Relaxed structures from a DFT study of these cases:
- C on O's site with added H near the interface of amorphous HfO2 on amorphous In3GaZn2O8
- C on O's site near the interface of amorphous HfO2 on amorphous In3GaZn2O8

They can include metastable forms and reference structures, such as a clean host or a free molecule. Learned potentials proposed many of the starting structures, and made any amorphous part.

A periodic cell (CGa10HHf40In30O159Zn20, charge +7), relaxed in r2SCAN:
261
Lattice="11 0 0 0 11 0 0 0 26.6804" pbc="T T T"
In 1.746 9.233 0.311
O 4.375 5.707 0.367
O 5.085 10.99 0.558
Ga 0.833 4.077 0.725
O 3.497 8.242 0.763
In 9.655 1.804 0.946
O 10.473 5.399 0.857
Zn 5.041 1.86 1.109
O 0.354 7.759 1.178
O 7.018 5.335 1.418
O 7.453 9.638 1.487
Zn 6.945 7.447 1.571
In 9.678 9.36 1.82
O 0.568 2.621 1.885
O 0.751 10.181 1.938
In 1.871 0.953 2.045
O 1.935 5.027 1.996
In 4.856 9.514 2.018
In 3.668 6.497 2.131
O 8.805 7.413 2.243
Zn 7.229 0.407 2.258
In 8.876 5.217 2.327
Zn 5.901 4.148 2.431
Ga 0.738 6.429 2.448
O 9.255 0.376 2.453
O 3.565 2.144 2.473
O 6.388 2.277 2.52
O 9.125 3.164 2.768
O 5.367 7.62 2.837
O 3.159 10.424 3.018
Zn 3.002 3.792 3.288
O 2.123 7.278 3.376
O 4.578 5.018 3.537
O 5.822 10.697 3.603
O 10.564 5.714 3.67
In 1.61 9.219 3.76
Zn 4.302 0.885 3.866
Zn 7.702 2.436 3.936
In 10.974 3.476 3.92
O 10.389 9.147 4.01
O 0.742 1.344 4.147
O 7.871 5.587 4.261
In 10.005 0.203 4.441
In 9.168 7.406 4.466
In 5.789 6.572 4.685
O 8.053 0.708 4.909
O 1.882 3.777 4.905
O 7.253 8.057 5.09
In 6.681 9.955 5.368
O 3.628 1.316 5.601
O 7.033 3.099 5.689
O 9.771 3.63 5.671
Ga 8.078 4.643 5.845
O 1.964 9.303 5.841
O 3.944 6.951 5.9
In 1.622 1.447 6.044
In 2.705 5.273 6.112
O 10.804 0.19 6.445
O 6.337 5.481 6.419
O 9.986 7.752 6.4
Ga 3.428 8.541 6.663
Zn 0.201 9.215 6.654
O 4.882 9.727 6.675
In 7.737 1.469 6.861
Zn 5.455 3.585 6.877
Ga 4.336 0.464 7.074
O 7.707 10.393 7.192
O 1.064 5.674 7.311
O 5.711 1.557 7.542
In 10.738 4.084 7.487
O 3.716 4.16 7.55
O 8.832 5.227 7.584
O 0.91 2.399 7.812
Ga 9.299 7.031 7.874
Zn 6.363 6.362 8.038
O 2.811 0.459 8.116
O 9.044 2.217 8.293
In 10.459 0.649 8.489
O 2.915 8.279 8.508
O 0.26 9.616 8.626
O 7.751 7.616 8.688
O 6.199 3.907 8.772
Zn 1.514 6.798 8.761
In 7.2 9.636 8.999
Zn 2.314 2.17 9.126
In 8.17 3.964 9.315
O 10.542 7.107 9.352
Zn 5.838 2.018 9.515
In 2.135 10.076 9.52
In 4.276 4.593 9.559
O 5.454 6.358 9.716
O 10.269 4.364 9.753
O 9.097 10.417 9.913
O 3.995 2.49 9.995
O 6.33 0.235 10.084
Ga 10.296 8.924 10.149
O 0.746 0.968 10.242
O 2.715 6.13 10.189
In 4.094 7.801 10.407
O 6.06 8.826 10.692
O 7.564 2.66 10.817
Ga 9.887 6.067 10.843
O 8.13 5.394 11.034
O 3.606 9.803 11.004
In 10.835 2.913 11.099
O 1.809 3.247 11.237
O 0.865 9.188 11.211
In 8.082 0.736 11.28
In 6.981 7.077 11.286
O 9.162 7.911 11.35
Ga 5.317 10.447 11.566
In 2.101 5.191 11.944
O 4.071 4.327 12.03
Zn 0.625 0.147 12.087
In 3.573 2.24 12.077
O 0.063 5.69 12.188
O 9.932 1.396 12.313
O 5.346 1.202 12.377
Zn 7.572 3.835 12.382
O 5.003 7.003 12.407
O 7.452 10.373 12.714
O 9.604 3.543 12.871
Ga 4.925 5.37 13.249
In 0.956 8.399 13.162
In 8.864 8.857 13.244
O 2.152 0.993 13.328
C 9.355 2.272 13.348
O 8.017 1.998 13.432
O 10.584 10.055 13.413
O 2.163 6.655 13.504
O 5.021 10.052 13.56
O 7.383 7.479 13.65
O 6.444 4.498 13.75
Zn 5.608 8.253 13.839
O 1.525 3.976 13.999
O 10.328 7.465 14.142
Hf 6.47 0.565 14.213
Hf 0.001 5.63 14.316
Zn 3.273 10.487 14.289
H 2.322 4.278 14.485
O 10.018 2.082 14.551
O 2.151 8.866 14.827
Hf 1.179 2.014 14.945
O 5.125 1.95 15.007
O 4.102 5.23 14.954
Zn 9.964 10.965 15.037
O 9.335 5.103 15.198
Zn 7.864 6.489 15.257
Hf 3.035 7.011 15.405
O 8.152 10.933 15.352
O 4.842 7.954 15.597
Hf 5.716 3.85 15.681
O 0.668 0.247 15.787
O 1.232 6.033 15.975
O 2.718 2.323 16.074
O 7.432 2.543 16.177
O 5.937 10.812 16.171
O 3.235 10.708 16.269
Hf 9.222 3.481 16.441
O 6.784 5.348 16.429
O 0.326 3.248 16.526
Hf 1.565 9.751 16.828
Hf 4.46 1.183 16.87
O 7.707 7.847 16.858
Hf 5.849 8.858 17.133
Hf 7.763 0.695 17.251
O 4.764 3.333 17.347
O 2.618 7.852 17.339
O 10.867 8.281 17.327
O 9.533 10.634 17.636
Hf 2.03 3.171 17.802
Hf 0.923 6.677 17.939
O 8.933 4.667 17.951
O 9.259 2.045 18.075
Hf 7.12 5.976 18.326
Hf 9.062 8.724 18.277
O 6.018 1.191 18.358
O 5.457 7.333 18.416
O 7.27 9.908 18.442
O 4.585 9.807 18.49
O 3.344 1.796 18.633
O 2.083 4.98 18.629
O 1.38 10.682 18.563
O 0.789 2.215 19.01
Hf 10.514 0.51 19.235
O 6.117 4.722 19.318
O 10.77 5.769 19.431
O 8.431 7.13 19.427
Hf 5.304 2.944 19.491
Hf 10.024 3.616 19.499
Hf 3.803 8.096 19.517
O 1.619 7.618 19.702
O 10.114 9.404 19.907
Hf 5.955 10.651 20.029
Hf 2.568 0.632 20.171
O 6.888 2.385 20.523
O 9.811 1.885 20.646
O 8.653 4.489 20.605
O 3.681 6.391 20.597
O 4.563 0.967 20.722
Hf 1.578 5.627 20.703
O 2.758 9.66 20.756
O 5.119 8.963 20.924
O 0.647 0.157 21.008
O 0.429 3.932 21.069
O 4.342 3.628 21.151
Hf 9.336 6.301 21.159
Hf 0.729 9.037 21.224
O 7.42 10.561 21.314
O 2.305 1.906 21.736
O 0.183 6.919 21.791
Hf 7.537 3.432 22.032
Hf 0.292 2.051 22.149
O 8.095 7.559 22.079
Hf 4.467 5.442 22.265
O 6.468 5.153 22.402
O 2.306 5.551 22.555
Hf 4.187 2.119 22.702
Hf 3.941 9.111 22.677
Hf 8.246 9.474 22.677
O 2.005 8.523 22.828
O 10.273 9.34 22.775
O 8.923 5.281 23.013
O 4.231 0.016 23.14
O 6.248 2.3 23.24
O 9.009 2.532 23.233
O 4.802 7.315 23.257
O 0.639 0.61 23.737
O 4.103 4.009 23.653
O 0.517 3.189 23.818
Hf 7.322 6.535 23.825
Hf 1.468 6.821 23.848
O 7.29 8.587 24.256
O 8.668 10.847 24.258
Hf 9.789 4.134 24.517
O 3.262 1.81 24.597
Hf 7.575 1.632 24.688
Hf 10.552 10.195 24.717
O 0.013 5.851 24.833
O 6.178 0.137 24.948
O 3.811 9.156 24.875
O 5.822 5.781 25.019
O 2.872 6.254 25.08
Hf 4.168 0.088 25.31
Hf 1.228 1.841 25.302
O 0.644 8.432 25.255
O 8.054 3.492 25.395
O 8.512 6.244 25.472
Hf 3.885 4.274 25.633
Hf 4.56 7.343 25.651
Hf 7.328 9.829 26.101
O 10.873 0.502 26.21
O 10.616 3.085 26.176
Hf 10.177 7.051 26.25
O 2.183 3.484 26.297
Zn 6.8 4.628 26.319
O 9.324 9.04 26.256
O 5.327 3.134 26.397
O 2.413 0.277 26.526
O 7.97 0.935 26.636
O 6.11 8.23 26.61

A periodic cell (CGa10HHf40In30O159Zn20, charge +7), relaxed in r2SCAN:
261
Lattice="11 0 0 0 11 0 0 0 26.6804" pbc="T T T"
In 1.761 9.244 0.318
O 4.395 5.716 0.364
O 5.116 10.983 0.545
Ga 0.845 4.082 0.734
O 10.478 5.394 0.846
O 3.511 8.248 0.76
In 9.667 1.81 0.96
Zn 5.082 1.855 1.108
O 0.376 7.762 1.183
O 7.037 5.326 1.418
O 7.464 9.652 1.5
Zn 6.957 7.435 1.567
In 9.692 9.364 1.824
O 0.593 2.624 1.9
O 0.763 10.191 1.938
O 1.958 5.053 1.966
In 4.875 9.518 2.02
In 1.89 0.96 2.066
In 3.685 6.504 2.132
O 8.825 7.404 2.199
Zn 7.251 0.398 2.319
In 8.899 5.2 2.322
O 9.277 0.378 2.456
O 3.598 2.143 2.46
O 6.424 2.276 2.517
Zn 5.934 4.145 2.454
Ga 0.761 6.433 2.457
O 9.159 3.154 2.778
O 5.383 7.623 2.829
O 3.173 10.424 3.013
Zn 3.03 3.796 3.261
O 2.141 7.288 3.383
O 4.604 5.025 3.526
O 5.823 10.695 3.612
O 10.573 5.719 3.661
In 1.617 9.227 3.757
Zn 4.306 0.889 3.877
Zn 7.733 2.439 3.943
In 0.008 3.459 3.955
O 10.397 9.142 4.001
O 0.785 1.319 4.194
O 7.886 5.563 4.249
In 10.021 0.203 4.446
In 9.178 7.388 4.436
In 5.795 6.57 4.685
O 1.902 3.858 4.829
O 8.057 0.686 4.895
O 7.269 8.05 5.047
In 6.682 9.935 5.371
O 3.639 1.322 5.606
O 7.056 3.077 5.689
O 9.787 3.598 5.684
Ga 8.097 4.626 5.842
O 1.958 9.368 5.845
O 3.934 6.973 5.873
In 1.639 1.238 6.132
In 2.696 5.29 6.084
O 6.353 5.473 6.399
O 9.998 7.696 6.363
O 10.748 0.153 6.468
Zn 0.168 9.185 6.64
Ga 3.423 8.555 6.652
O 4.887 9.724 6.665
Zn 5.473 3.565 6.846
In 7.766 1.435 6.855
Ga 4.361 0.468 7.077
O 7.71 10.361 7.187
O 1.072 5.612 7.332
O 5.742 1.544 7.546
In 10.745 4.024 7.525
O 3.747 4.177 7.486
O 8.836 5.177 7.583
O 0.892 2.323 7.835
Ga 9.283 6.987 7.829
O 2.814 0.433 8.078
Zn 6.361 6.291 8.053
O 9.03 2.16 8.324
O 2.912 8.245 8.49
In 10.49 0.639 8.55
O 7.74 7.579 8.644
O 0.251 9.576 8.586
O 6.205 3.905 8.752
Zn 1.505 6.768 8.764
In 7.225 9.6 8.996
Zn 2.21 2.124 9.257
In 8.169 3.896 9.325
O 10.529 7.069 9.291
Zn 5.831 1.993 9.512
In 4.242 4.558 9.492
In 2.138 10.044 9.517
O 5.426 6.313 9.723
O 10.216 4.328 9.791
O 9.133 10.401 9.932
O 3.995 2.477 9.99
O 6.346 0.204 10.082
Ga 10.331 8.878 10.101
O 0.935 0.745 10.23
O 2.71 6.084 10.195
In 4.068 7.772 10.38
O 6.053 8.775 10.655
O 7.47 2.622 10.838
Ga 9.835 6.083 10.777
O 8.092 5.36 11.037
O 3.622 9.764 11.008
O 1.772 3.22 11.098
O 0.918 8.951 11.124
In 8.117 0.722 11.268
In 6.928 7.022 11.277
O 9.121 7.877 11.255
Ga 5.34 10.394 11.534
In 10.798 3.355 11.55
In 2.126 5.158 11.969
Zn 0.61 0.264 12.061
In 3.525 2.21 12.054
O 4.03 4.269 12.123
O 0.002 5.552 12.111
O 9.933 1.542 12.302
Zn 7.438 3.816 12.337
O 5.293 1.153 12.393
O 4.966 6.981 12.424
O 7.406 10.319 12.655
O 9.29 3.556 13.098
In 0.987 8.414 13.111
In 8.877 8.819 13.12
O 2.157 1.021 13.331
Ga 4.896 5.361 13.283
O 10.583 10.083 13.263
C 9.232 2.237 13.438
O 7.955 1.787 13.478
O 2.101 6.588 13.545
O 7.383 7.473 13.632
O 4.992 10.017 13.574
O 1.076 3.835 13.765
O 6.42 4.474 13.757
Zn 5.608 8.226 13.848
O 10.346 7.457 14.004
Hf 6.358 0.55 14.142
Hf 0.087 5.612 14.342
Zn 3.229 10.513 14.263
O 9.931 1.987 14.612
O 2.146 8.868 14.803
Hf 1.174 2.169 14.9
Zn 10.067 10.951 14.931
O 5.128 1.987 15.008
O 4.189 5.308 15.031
O 9.411 5.209 15.305
Zn 7.928 6.552 15.265
O 8.226 10.641 15.311
Hf 3.035 7.014 15.422
O 4.825 8.005 15.611
Hf 5.71 3.903 15.682
H 8.077 9.742 15.676
O 0.708 0.282 15.751
O 1.257 6.039 16.014
O 2.722 2.386 16.071
O 7.476 2.503 16.158
O 6.002 10.876 16.166
O 3.274 10.726 16.256
Hf 9.22 3.539 16.448
O 6.842 5.372 16.429
O 0.303 3.289 16.537
O 7.73 8.055 16.724
Hf 1.574 9.807 16.803
Hf 4.455 1.23 16.861
Hf 5.805 8.906 17.142
Hf 7.744 0.782 17.331
O 2.624 7.88 17.348
O 10.861 8.321 17.329
O 4.821 3.35 17.366
O 9.502 10.686 17.641
Hf 2.015 3.205 17.8
O 8.902 4.67 17.992
Hf 0.919 6.72 17.953
O 9.234 2.084 18.12
Hf 7.103 5.97 18.35
Hf 9.06 8.768 18.294
O 6.028 1.221 18.381
O 5.48 7.364 18.406
O 4.568 9.847 18.503
O 7.255 9.944 18.476
O 1.381 10.719 18.549
O 3.344 1.835 18.627
O 2.082 5.008 18.641
O 0.78 2.244 19.007
Hf 10.519 0.54 19.242
O 6.098 4.759 19.361
O 10.765 5.796 19.435
O 8.421 7.155 19.394
Hf 5.294 2.964 19.518
Hf 10.02 3.639 19.522
Hf 3.789 8.119 19.524
O 1.619 7.646 19.713
O 10.113 9.437 19.908
Hf 5.953 10.658 20.06
Hf 2.573 0.654 20.167
O 6.891 2.423 20.53
O 8.648 4.519 20.618
O 3.686 6.419 20.6
O 4.566 1.001 20.718
O 9.818 1.904 20.662
Hf 1.577 5.646 20.712
O 2.762 9.681 20.755
O 5.12 8.976 20.929
O 0.654 0.176 21.005
O 0.431 3.956 21.08
O 4.327 3.654 21.161
Hf 9.335 6.328 21.166
Hf 0.731 9.059 21.24
O 7.415 10.594 21.342
O 2.307 1.921 21.735
O 0.181 6.941 21.793
Hf 7.543 3.458 22.052
O 8.091 7.585 22.07
Hf 0.297 2.067 22.167
Hf 4.47 5.466 22.277
O 6.471 5.174 22.411
O 2.31 5.579 22.559
Hf 4.189 2.139 22.712
Hf 3.943 9.126 22.689
Hf 8.25 9.496 22.693
O 2.006 8.543 22.832
O 10.278 9.355 22.778
O 8.934 5.305 23.017
O 4.241 0.032 23.135
O 6.251 2.32 23.242
O 9.022 2.554 23.238
O 4.808 7.334 23.26
O 0.642 0.625 23.742
O 4.106 4.029 23.661
O 0.529 3.206 23.828
Hf 7.332 6.554 23.836
Hf 1.472 6.841 23.866
O 7.301 8.604 24.263
O 8.682 10.868 24.259
Hf 9.801 4.153 24.532
O 3.268 1.82 24.594
Hf 7.585 1.647 24.694
Hf 10.557 10.206 24.731
O 0.019 5.869 24.842
O 6.19 0.151 24.939
O 3.821 9.171 24.875
O 5.833 5.797 25.018
O 2.88 6.27 25.085
Hf 4.181 0.102 25.312
Hf 1.239 1.847 25.314
O 0.652 8.445 25.263
O 8.06 3.512 25.392
O 8.52 6.257 25.475
Hf 3.894 4.283 25.643
Hf 4.572 7.356 25.66
Hf 7.329 9.853 26.122
O 10.89 0.506 26.22
O 10.624 3.085 26.183
O 2.192 3.488 26.299
Zn 6.8 4.633 26.322
Hf 10.18 7.062 26.269
O 9.33 9.057 26.261
O 5.337 3.128 26.383
O 2.431 0.288 26.526
O 7.988 0.95 26.629
O 6.125 8.239 26.615

A periodic cell (CGa10HHf40In30O159Zn20, charge +7), relaxed in r2SCAN:
261
Lattice="11 0 0 0 11 0 0 0 26.6804" pbc="T T T"
In 1.759 9.238 0.323
O 4.397 5.709 0.369
O 5.111 10.984 0.553
Ga 0.851 4.077 0.736
O 3.513 8.244 0.761
O 10.482 5.391 0.854
In 9.672 1.806 0.96
Zn 5.068 1.855 1.112
O 0.371 7.76 1.188
O 7.039 5.325 1.417
O 7.465 9.645 1.498
Zn 6.957 7.434 1.57
In 9.689 9.36 1.826
O 0.59 2.622 1.903
O 0.76 10.188 1.942
O 1.956 5.048 1.974
In 4.868 9.516 2.023
In 1.885 0.957 2.072
In 3.679 6.501 2.131
O 8.82 7.406 2.219
Zn 7.245 0.401 2.298
In 8.897 5.202 2.328
Zn 5.925 4.147 2.442
O 9.272 0.376 2.457
O 3.589 2.142 2.468
O 6.418 2.277 2.513
Ga 0.755 6.428 2.461
O 9.153 3.154 2.782
O 5.378 7.621 2.83
O 3.167 10.419 3.021
Zn 3.023 3.795 3.274
O 2.136 7.285 3.386
O 4.598 5.024 3.526
O 5.82 10.697 3.609
O 10.57 5.717 3.67
In 1.609 9.223 3.763
Zn 4.3 0.886 3.881
Zn 7.72 2.44 3.941
In 10.996 3.463 3.958
O 10.39 9.145 4.01
O 0.771 1.326 4.194
O 7.878 5.571 4.254
In 10.009 0.205 4.447
In 9.166 7.394 4.447
In 5.784 6.572 4.684
O 1.893 3.851 4.846
O 8.047 0.692 4.898
O 7.254 8.052 5.066
In 6.67 9.941 5.372
O 3.624 1.324 5.605
O 7.039 3.086 5.687
O 9.772 3.609 5.691
Ga 8.083 4.633 5.846
O 3.924 6.977 5.883
O 1.941 9.362 5.85
In 1.621 1.273 6.129
In 2.681 5.298 6.092
O 6.336 5.477 6.401
O 9.976 7.712 6.378
O 10.738 0.168 6.47
Zn 0.151 9.199 6.646
Ga 3.407 8.559 6.659
O 4.871 9.73 6.676
Zn 5.456 3.575 6.849
In 7.748 1.447 6.852
Ga 4.34 0.474 7.08
O 7.694 10.372 7.191
O 1.055 5.633 7.334
O 5.724 1.551 7.544
In 10.726 4.046 7.527
O 3.729 4.184 7.496
O 8.813 5.197 7.589
O 0.87 2.343 7.834
Ga 9.264 7.005 7.846
Zn 6.347 6.314 8.042
O 2.788 0.449 8.079
O 8.999 2.172 8.331
In 10.46 0.657 8.547
O 2.883 8.262 8.496
O 0.212 9.591 8.597
O 7.723 7.598 8.674
O 6.189 3.915 8.757
Zn 1.484 6.78 8.772
In 7.196 9.625 8.999
Zn 2.196 2.143 9.246
In 8.151 3.912 9.336
O 10.508 7.09 9.313
Zn 5.822 2.009 9.506
In 4.233 4.57 9.501
In 2.096 10.065 9.511
O 5.414 6.339 9.709
O 10.203 4.34 9.78
O 9.096 10.421 9.941
O 3.986 2.475 9.976
O 6.321 0.222 10.093
Ga 10.286 8.901 10.119
O 0.882 0.783 10.239
O 2.698 6.099 10.198
In 4.052 7.787 10.374
O 6.031 8.812 10.678
Ga 9.822 6.095 10.796
O 7.453 2.639 10.855
O 8.077 5.377 11.036
O 3.576 9.774 10.995
O 1.78 3.232 11.078
O 0.867 9.035 11.148
In 8.084 0.738 11.282
In 6.933 7.057 11.25
O 9.105 7.895 11.298
In 10.807 3.332 11.503
Ga 5.272 10.423 11.523
In 3.529 2.208 12.037
In 2.126 5.159 11.971
Zn 0.569 0.23 12.06
O 4.043 4.273 12.083
O 0.014 5.563 12.097
O 9.874 1.56 12.34
O 5.279 1.139 12.411
Zn 7.421 3.834 12.363
O 4.971 6.987 12.402
O 7.476 10.356 12.721
O 9.333 3.629 13.041
In 0.964 8.426 13.114
Ga 4.896 5.369 13.248
In 8.875 8.81 13.204
O 2.159 1.013 13.312
O 10.565 10.098 13.322
C 9.245 2.323 13.438
O 2.092 6.614 13.522
O 4.977 9.976 13.547
O 7.92 1.96 13.557
O 1.124 3.842 13.748
O 7.379 7.459 13.672
O 6.397 4.494 13.79
Zn 5.602 8.197 13.853
O 10.35 7.443 14.011
Hf 6.383 0.428 14.189
Hf 0.089 5.6 14.318
Zn 3.227 10.512 14.26
O 9.957 2.109 14.61
O 2.132 8.879 14.796
Hf 1.204 2.159 14.874
Zn 9.966 0.009 14.961
O 4.117 5.307 14.981
O 5.252 1.973 15.08
H 7.647 2.411 15.084
O 9.419 5.195 15.3
Zn 7.887 6.476 15.277
Hf 3.007 7.047 15.412
O 8.151 10.954 15.369
O 4.836 7.956 15.616
O 0.663 0.301 15.729
Hf 5.551 3.973 15.705
O 2.765 2.362 16.03
O 1.256 6.04 15.997
O 7.54 2.627 16.054
O 3.23 10.719 16.249
O 5.921 10.755 16.161
O 0.4 3.324 16.536
Hf 9.371 3.561 16.49
O 6.77 5.335 16.454
Hf 1.522 9.815 16.783
Hf 4.471 1.169 16.864
O 7.716 7.831 16.883
Hf 5.859 8.838 17.137
Hf 7.817 0.65 17.259
O 2.615 7.887 17.333
O 10.867 8.28 17.323
O 4.706 3.379 17.398
O 9.572 10.627 17.652
Hf 2.115 3.192 17.792
O 8.961 4.686 17.999
Hf 0.95 6.698 17.951
O 9.258 2.055 18.052
O 6.066 1.231 18.305
Hf 7.133 5.982 18.346
Hf 9.088 8.713 18.298
O 5.466 7.328 18.438
O 7.301 9.923 18.434
O 4.618 9.82 18.494
O 1.397 10.695 18.55
O 3.368 1.764 18.622
O 2.116 4.997 18.638
O 0.819 2.239 18.979
Hf 10.554 0.522 19.235
O 6.153 4.713 19.34
O 8.448 7.131 19.448
Hf 5.329 2.94 19.511
Hf 10.076 3.625 19.537
O 10.802 5.78 19.453
Hf 3.815 8.113 19.524
O 1.645 7.629 19.715
O 10.142 9.401 19.915
Hf 5.982 10.657 20.031
Hf 2.595 0.628 20.173
O 6.916 2.373 20.529
O 9.852 1.89 20.647
O 8.692 4.486 20.633
O 3.708 6.41 20.612
O 4.596 0.977 20.712
Hf 1.612 5.639 20.713
O 2.782 9.665 20.759
O 5.145 8.981 20.926
O 0.673 0.159 21.005
O 0.471 3.934 21.084
O 4.363 3.634 21.157
Hf 9.361 6.305 21.183
Hf 0.75 9.04 21.24
O 7.452 10.559 21.305
O 2.332 1.902 21.736
O 0.21 6.925 21.808
Hf 7.557 3.434 22.041
O 8.117 7.566 22.089
Hf 0.324 2.047 22.168
Hf 4.493 5.452 22.28
O 6.493 5.156 22.407
O 2.332 5.561 22.565
Hf 4.209 2.125 22.713
Hf 3.969 9.114 22.687
Hf 8.268 9.481 22.684
O 2.032 8.528 22.836
O 10.296 9.342 22.782
O 8.948 5.293 23.03
O 4.255 0.022 23.137
O 6.268 2.302 23.242
O 9.034 2.539 23.233
O 4.839 7.321 23.259
O 0.661 0.611 23.744
O 4.124 4.011 23.66
O 0.544 3.19 23.828
Hf 7.34 6.545 23.837
Hf 1.484 6.827 23.86
O 7.31 8.598 24.261
O 8.693 10.858 24.254
Hf 9.816 4.136 24.527
O 3.282 1.81 24.598
Hf 7.598 1.634 24.695
Hf 10.568 10.196 24.731
O 0.03 5.855 24.845
O 6.199 0.142 24.947
O 3.84 9.159 24.873
O 5.839 5.78 25.021
O 2.893 6.258 25.081
Hf 4.19 0.09 25.315
Hf 1.252 1.836 25.319
O 0.662 8.434 25.263
O 8.077 3.497 25.395
O 8.524 6.258 25.483
Hf 3.903 4.276 25.642
Hf 4.58 7.345 25.66
Hf 7.341 9.838 26.116
O 10.895 0.5 26.219
O 10.637 3.079 26.185
O 2.203 3.48 26.305
Zn 6.816 4.624 26.32
Hf 10.189 7.052 26.265
O 9.34 9.049 26.262
O 5.346 3.128 26.392
O 2.434 0.277 26.527
O 7.997 0.938 26.632
O 6.133 8.229 26.613
